First-principles data

PBEsol ΔSCF on r2SCAN+rVV10 geometries predicts that a surface Zr atom (bonded to 6 O, and to N of the adsorbate; 1.3 Å below the adsorbate-free surface's top heavy atom) beside intact adsorbed SiH(NMe2)3 on hydroxylated monoclinic ZrO2(-111), with 4.5 bridging OH per nm² (coverage 0.75 per nm²) (remark: its lab check passed, but had no case like this; a bond of the surface opens; less sure for a transition metal in a compound) has a XPS chemical shift of Zr 3d5/2 from the substrate component of 0.17 eV.
PBEsol predicts that a CaTiO₃-based perovskite alloy with 2 Ba on the Ca sublattice and 2 Hf on the Ti sublattice per 8 formula units (Cc structure, single quasi-random supercell, no applied stress, pseudo-cubic axes a, b, c from shortest to longest) (remark: not checked against measurements) has a unit cell parameter a of 3.890 Å, a unit-cell edge length b of 3.890 Å, a c-axis lattice constant of 3.962 Å and a volume per f.u. of 59.94 Å³.
harmonic transition-state theory on r2SCAN+rVV10//rev-vdW-DF2 gives CH₃CH(CH₃)OH* → CH₃C(CH₃)OH* + H* on Cp-precovered Ru(0001) (1.9 Cp/nm²) (slab area 1.59 × 10⁻¹⁴ cm² per cell) (remark: the same calculation in rev-vdW-DF2 missed its lab check on clean surfaces' barriers; any barrier to entering the layer is left out; may be too fast, as any rise to the separated fragments isn't counted) a log10 of the reactive sticking coefficient at 300 °C, neglecting site blocking by the layer of -4.2.
HSE06-D3(BJ)//r2SCAN+rVV10 predicts that the reaction H2O → OH* + H* (dissociative adsorption) on bare Ge(100), with buckled dimers (p(2×2)) (slab model with a 1.28 nm² lateral cell) (remark: r2SCAN+rVV10 missed its lab check on barriers) has a ΔE‡ (from the adsorbed state) of 0.94 eV, a transition-state energy relative to the separated reactants of 0.37 eV and a reverse activation energy of 1.26 eV.